MnCr2O4 [Pnma] was studied in r²SCAN+U, where its effective mass of holes in the c direction equals 6.9 m₀, its hole mass along the b-axis equals 7.4 m₀ and its mh* (∥ a) equals 24 m₀.

Within DFT-r2SCAN, Ag2CdZnF8 [P-1] is found to have an effective mass of holes at 26° to the ac-plane normal of 2.4 m₀, an effective mass of holes at 27° to the a-axis of 7.4 m₀ and a hole effective mass along a direction 11° from [1−1−1] of 22 m₀.

Within r²SCAN+rVV10, RbIrH2Cl8 [P-1] is found to have a hole mass mh at 2° off the b-axis of 2.9 m₀, a m*h (∥ [10−1]) of 15 m₀ and a hole effective mass along a direction 19° from [101] of 31 m₀.

Li4Y3USe8 [R-3m] was studied in DFT-r2SCAN, where its effective hole mass parallel to the ab plane equals 16 m₀ and its effective mass of holes in the c direction equals 44 m₀.

Pr4NdN5 [I4] was studied in DFT-r2SCAN, where its effective hole mass parallel to the ab plane equals 0.46 m₀ and its effective mass of holes in the c direction equals 0.49 m₀.

Within DFT-r2SCAN, K2PtU3O12 [R-3m] is found to have an effective hole mass parallel to the ab plane of 1.3 m₀ and an effective mass of holes in the c direction of 2.3 m₀.

CsNa2CuO2 [I4/mmm] was studied in DFT-r2SCAN, where its effective hole mass parallel to the ab plane equals 6.8 m₀ and its effective mass of holes in the c direction equals 1.8 m₀.

NaLi2PbF8 [P2/m] was studied in DFT-r2SCAN, where its effective mass of holes at 3° to the a-axis equals 2.2 m₀, its m* of holes at 3° from the normal to (001) equals 14 m₀ and its hole mass along the b-axis equals 24 m₀.

Within r²SCAN+U+rVV10, Fe3Br8 [C2/m] is found to have a hole mass along the b-axis of 1.0 m₀, a hole effective mass along a direction 14° from [101] of 2.5 m₀ and a hole effective mass along a direction 25° from [10−1] of 30 m₀.

Nb3Ni5Sb5 [C2] was studied in DFT-r2SCAN, where its hole mass along the b-axis equals 0.74 m₀, its hole effective mass mh* at 14° from the (100) normal equals 1.3 m₀ and its hole mass 14° off the c-axis equals 6.6 m₀.

Within r²SCAN+rVV10, Cu2IBr3 [Pm] is found to have a mh* (∥ a) of 0.67 m₀ and a hole mass along the b-axis of 1.4 m₀.

BaNpS3 [Pnma] was studied in r²SCAN+rVV10, where its mh* (∥ a) equals 1.7 m₀, its hole mass along the b-axis equals 2.8 m₀ and its effective mass of holes in the c direction equals 3.4 m₀.

Within r²SCAN+rVV10, Rb4Zr3Te16 [C2/c] is found to have an effective mass of holes at 7° to the a-axis of 0.75 m₀, a m* of holes at 7° from the normal to (001) of 2.4 m₀ and a hole mass along the b-axis of 9.8 m₀.

Ba7TiN6 [Pbcn] was studied in DFT-r2SCAN, where its hole mass along the b-axis equals 2.0 m₀, its effective mass of holes in the c direction equals 5.0 m₀ and its mh* (∥ a) equals 6.1 m₀.

Cs3ErY2Te6 [C2/m] was studied in r²SCAN+rVV10, where its hole mass along the b-axis equals 0.38 m₀, its mh* (∥ a) equals 0.38 m₀ and its out-of-plane hole effective mass (⊥ ab) equals 2.8 m₀.

Within r²SCAN+rVV10, NaLiGe2Cl6 [R3] is found to have an effective hole mass parallel to the ab plane of 1.5 m₀ and an effective mass of holes in the c direction of 1.9 m₀.

Cs8O3Br2 [C2/m] was studied in r²SCAN+rVV10, where its effective mass of holes in the c direction equals 3.4 m₀ and its hole mass along the b-axis equals 16 m₀.

Within r²SCAN+rVV10, CsRbKSb [P-3m1] is found to have an effective hole mass parallel to the ab plane of 2.3 m₀ and an effective mass of holes in the c direction of 3.8 m₀.

Within r²SCAN+U+rVV10, KMn2Cl6 [C2/m] is found to have a hole mass along the b-axis of 8.8 m₀, a hole effective mass along a direction 7° from [101] of 12 m₀ and a hole effective mass along a direction 8° from [10−1] of 36 m₀.

Within r²SCAN+rVV10, Li2BaTiSe4 [I-42m] is found to have an effective hole mass parallel to the ab plane of 0.82 m₀ and an effective mass of holes in the c direction of 0.76 m₀.

TaClF8 [Pcca] was studied in r²SCAN+rVV10, where its mh* (∥ a) equals 14 m₀, its hole mass along the b-axis equals 30 m₀ and its effective mass of holes in the c direction equals 43 m₀.

Rb2CuAuF6 [I4/mmm] was studied in DFT-r2SCAN, where its effective hole mass parallel to the ab plane equals 0.93 m₀ and its effective mass of holes in the c direction equals 1.9 m₀.

SrZnAsCl [R-3m] was studied in r²SCAN+rVV10, where its effective hole mass parallel to the ab plane equals 0.53 m₀.

Within DFT-r2SCAN, LuAgO2 [P6_3/mmc] is found to have an effective hole mass parallel to the ab plane of 1.7 m₀ and an effective mass of holes in the c direction of 3.7 m₀.